Calculations on a sheet of GeSb2Se4 (+1.5% biaxial strain in its plane) with rev-vdW-DF2 yield an energy relative to the unstrained structure of 2.989 meV/atom and an average in-plane stress (tensile positive) of 1.578 N/m.
Calculations on orthorhombic Ti2SiGe (Pmmm, no. 47) (+1.6% uniaxial strain along [100]) with DFT (PBEsol) yield a density of states N(E) averaged over approximately EF ± 0.2 eV of 0.576 states/eV per atom, an energy relative to the unstrained structure of 1.136 meV/atom and an applied uniaxial stress (σ > 0 for tension) of 1.640 GPa.
With DFT (PBE), we obtain for rhombohedral ZnMnTe2 (R3m, no. 160) (remark: not the ground state) a largest on-site spin moment of 4.283 μ_B.
With DFT (PBE), we obtain for rhombohedral ScBN2 (R3m, no. 160) a CBM effective mass of 1.38 m₀.